First-principles data

## indium zinc oxide (amorphous, 5 In per 1 Zn), O atom (neighbours Zn at 1.93 Å (which has 4 O), Zn at 1.99 Å (4 O), In at 2.07 Å (6 O)), quenched, defect-free, sample ID 2, 1 eV broadening applied, energy calibrant: measured ZnO peak
r2SCAN with a full core hole results
remark: such values missed their lab check; a learned potential made the glass
O K-edge XANES peak energy (peak 5 of 5): 546.2 eV

## amorphous oxide with a metal composition of In:Ga:Zn = 5:1:6, O atom (neighbours Zn at 1.94 Å (which has 4 O), Zn at 2.08 Å (5 O), In at 2.12 Å (6 O)), quenched, defect-free, sample ID 7, 1 eV broadening applied, energy calibrant: measured ZnO peak
r2SCAN with half a core hole results
remark: such values missed their lab check; a learned potential made the glass
O K-edge XANES peak energy (peak 5 of 5): 546.5 eV

## amorphous oxide with a metal composition of In:Ga:Zn = 1:2:1, O atom (neighbours Ga at 1.84 Å (which has 4 O), Zn at 2.00 Å (4 O), In at 2.07 Å (6 O)), quenched, defect-free, sample ID 6, 1 eV broadening applied, energy calibrant: measured ZnO peak
r2SCAN with half a core hole results
remark: such values missed their lab check; a learned potential made the glass
O K-edge XANES peak energy (peak 5 of 5): 545.9 eV

## a-InGaZnO4 (cooling rate 3 K/ps), O atom (neighbours Ga at 1.77 Å (which has 3 O), Zn at 1.96 Å (4 O), In at 2.19 Å (5 O); 3.48 Å from the defect) at an O vacancy (charge +2; the missing O was bonded to 1 Ga and 2 Zn; nearest metals Zn at 2.2 Å, Ga at 2.7 Å, Zn at 2.8 Å, Zn at 3.0 Å and Ga at 3.5 Å), 1 eV smearing, energy calibration from the experimental ZnO peak position
r2SCAN with a full core hole results
remark: such values missed their lab check; a learned potential made the glass; includes a lasting rearrangement of the glass
O K-edge XANES peak energy (peak 5 of 5): 545.6 eV